First-principles data

r2SCAN meta-GGA predicts that a Ga atom (bonded to 4 O; 3.33 Å from the defect) at an O vacancy holding one H (charge -1; as H on metal; the missing O was bonded to 1 In and 2 Ga; nearest metals Ga at 1.7 Å, In at 1.8 Å, Ga at 2.3 Å, Ga at 3.2 Å and Ga at 3.3 Å) in amorphous mixed oxide of indium, gallium and zinc in the atomic proportions 1:4:1 (remark: such values missed their lab check; a learned potential made the glass; metals trap two of the electrons, and in HSE06 such forms are almost never as stable as charge +1) has a quadrupole coupling C_Q of ⁷¹Ga of 18.2 MHz and a field-gradient asymmetry η of 0.56. scalar-relativistic r²SCAN predicts that an isolated Rb⁰–Sr⁰ atom pair (positive sign corresponds to δ+ on Sr, lowest electronic state obtained) has a dipole moment (0.7 Å apart) of -0.52 D, a dipole moment (0.8 Å apart) of -0.56 D, a dipole moment (0.9 Å apart) of -0.44 D, a dipole moment (1 Å apart) of -0.17 D, a dipole moment (1.1 Å apart) of -0.17 D and a dipole moment (1.2 Å apart) of -0.33 D. RPBE gives a regular Si–O bond near the a-SiO$_2$/a-InGaZnO$_4$ interface (model 2) (0.8 Å into the amorphous SiO2 from interface 2, total charge 0, reaction: Si-O + H2O → Si-OH + H-O) (remark: one path at one site in one model; an end point may not be fully relaxed; more than one step, with one saddle converged; no saddle lies above both ends; not checked against measurements) an energy of the transition state relative to the neutral site alone and H2O in the gas of 1.45 eV. DFT (PBEsol) gives Ba-Mo co-doped m-ZrO$_2$ (P21/c), 6.25 cat% Ba and 6.25 cat% Mo (no applied stress, one SQS realization with cell contents Zr$_{28}$Ba$_2$Mo$_2$O$_{64}$) a mean static permittivity (at fixed strain) of 25.7, a lowest principal static permittivity (at fixed strain) of 20.8, a middle principal static permittivity (at fixed strain) of 27.0 and a highest principal static permittivity (at fixed strain) of 29.1.